MgRuF6 (space group R-3) (double counting: following, bands: r2scan, kelvin: 1000, wavelength: 633) was studied in r²SCAN+DMFT at 1000 K with no U on the anions, where its reflectance at 633 nm by DMFT equals 6 %, its absorption coefficient at 633 nm by DMFT equals 0.2 per μm, its photon energy at which an insulator's absorption reaches 5 per μm by DMFT equals 4.0 eV and its solar absorptance of an insulator's 200 nm film by DMFT equals 9.1 %. rhombohedral Ag$_5$Pd$_3$ (space group R$\bar{3}$m) was studied in r²SCAN+rVV10, where its density equals 11.17 g/cm³, its energy above competing phases equals 4 meV/atom, its cohesive energy equals 3.72 eV/atom and its states at Fermi level equals 0.33 per eV per atom. tetragonal Bi$_2$In$_5$Te (space group I4/mcm) was studied in r²SCAN+rVV10, where its volume equals 28.5 Å³ per atom. monoclinic MgCu$_2$SiSe$_2$S$_2$ (space group C2) was studied in AMSET without the carriers' screening of phonons (r²SCAN's bands fitted to HSE06's, with spin-orbit coupling), where its mobility of electrons at 600 K by AMSET equals 122 cm²/(V s), its peak power factor with electrons at 600 K by AMSET equals 5.3 μW/(cm K²), its Seebeck coefficient with 10¹⁹ electrons per cm³ at 600 K by AMSET equals -200 μV/K, its peak figure of merit with electrons at 600 K for an assumed lattice equals 0.27, its mobility of electrons at 600 K by AMSET along the second-best axis equals 125 cm²/(V s) and its rate at which polar phonons scatter electrons in the pure crystal at 600 K equals 54.5 per ps. hexagonal Bi$_2$Si$_3$O$_9$ (space group P6$_3$/m) was studied in r²SCAN with independent particles and HSE06's gap, at long wavelengths, where its long-wave birefringence by independent particles equals 0.037 and its long-wave refractive index by independent particles equals 1.80. BaZnIn (space group C2/m) was studied in r²SCAN, where its bulk modulus equals 23 GPa. The (111) surface of cubic GdLa$_3$O (space group Pm$\bar{3}$m) was studied in r²SCAN+rVV10, where its work function equals 3.33 eV. Within r²SCAN, orthorhombic Ga$_5$As$_3$Te$_3$ (space group Pmm2) is found to have a volume of 26.6 Å³ per atom. tetragonal GaAg$_2$BS$_4$ (space group I$\bar{4}$) was studied in G₀W₀@r²SCAN (with r²SCAN's spin-orbit coupling added), where its calculated least direct gap by G0W0 with spin-orbit coupling equals 3.01 eV and its calculated excess of the least direct gap over the band gap by G0W0 with spin-orbit coupling equals 0.14 eV. Within r²SCAN+U, FeTiSbO6 (space group P42nm) is found to have a formation energy of -2.22 eV per atom. Within r²SCAN, orthorhombic MoUC$_2$ (space group Pnma) is found to have a shear modulus of 145.5 GPa and a Young's modulus of 365 GPa. AlB2-type hafnium diboride (space group P6/mmm) was studied in Ziman's formula (on r²SCAN's electron-phonon coupling, with PBEsol's spin-orbit correction), where its rise of the phonon-limited resistivity with temperature at 300 K in r2SCAN, with any correction for spin-orbit coupling equals 0.500 % per K. SrLaMgRuO6 (space group P21) was studied in r²SCAN, where its density equals 6.07 g/cm³, its energy above competing phases equals -26 meV/atom and its cohesive energy equals 5.77 eV/atom. tetragonal InAuSe$_2$ (space group I$\bar{4}$2m) was studied in DD-r²SCANH with spin-orbit coupling, where its calculated band gap equals 2.58 eV. triclinic CaAs$_2$P (space group P$\bar{1}$) was studied in r²SCAN, where its volume equals 22.4 Å³ per atom. tetragonal CuNb$_3$ (space group P4/nmm) was studied in r²SCAN, where its phonon-limited resistivity at 300 K along the best direction equals 20.84 μΩ cm.